Simulation summary

formula & symmetry & system & theory & remark & result \\
\hline
InAlP2 (space group P-4m2) with 12.5% of the Al atoms replaced by Si (1.4×10²¹ cm⁻³) & - & ordered alloy, neutral dopants in a periodic supercell, undoped r2SCAN lattice parameters & r2SCAN & not checked against measurements; rough, as the carriers share unlike valleys & mean linear lattice strain if the cell were freed -0.218 %; lattice strain along c if the cell were freed 0.237 %; lattice strain perpendicular to c if the cell were freed -0.445 %; linear lattice strain per dopant density -1.60 Å³; theoretical change in the band gap from the dopants' lattice strain alone -0.035 eV \\
sinoite (Si2N2O) & - & Sb diffusing interstitially, path: the lowest for long-range travel along one line, charge -1 & DD-r2SCAN & not checked against measurements & migration barrier 0.78 eV \\
amorphous indium-gallium oxide (1:1 In:Ga) & - & Ga atom (bonded to 5 O at 1.88 to 2.07 Å), defect-free, melt-quenched sample 8 & r2SCAN with semicore states & such values missed their lab check; a learned potential made the glass & quadrupole coupling C_Q of ⁷¹Ga -23.0 MHz \\
an O vacancy near the interface of HfO2 on Si(001) & - & 2.7 Å into the amorphous HfO2 from interface 1, the upper (001) face of Si against HfO2, total charge +2, reaction: H in the O vacancy + H on a nearby anion → the vacancy + H2 & HISS + transition-state theory with a kT/h prefactor & one path at one site in one model; the vacancy has moved by the end; not checked against measurements & log10 of the zero-point-corrected reverse rate per second (at 125 °C) -8.7; log10 of the zero-point-corrected reverse rate per second (at 400 °C) 0.4 \\
AlCl4 adsorbed on the (100) facet of NiAl with Al as the terminating layer & - & - & rev-vdW-DF2 & some starts fell apart, so it may be short-lived & shortest bond from adsorbate Al to surface Al 2.63 Å; shortest bond from adsorbate Cl to surface Al 2.28 Å; longest Al-Cl bond length within the adsorbate 2.55 Å \\
Hf0.5Zr0.5O2:(Ge,Ce) in the polar Pca2₁ phase, on 6.25% and 6.25% of cation sites respectively & - & cell relaxed to zero stress, single Hf14Zr14Ge2Ce2O64 SQS, all units switched together via the tetragonal structure & r2SCAN+rVV10 & - & volume per cation site (at the transition state) 34.04 Å³; theoretical band gap (at the transition state) 2.32 eV \\
MoB & I41/amd & - & PBEsol & not checked against measurements & Fermi surface area summed over both spins 29.7 Å⁻²; mean Fermi velocity 6.33 ×10⁵ m/s; density of states at the Fermi level 0.315 states/(eV atom) \\
Si3Ge (P-4m2) doped with oxygen to 7.5×10²⁰ cm⁻³ (6.25% of the germanium sites) & - & ordered alloy, periodic array of neutral dopants, at the undoped r2SCAN lattice, site symmetry mm2, no spin-orbit coupling & HSE06 on r2SCAN geometries & not checked against measurements; one dopant per cell can't show mixed charge states & number of free carriers per dopant in the host's bands 0.00 \\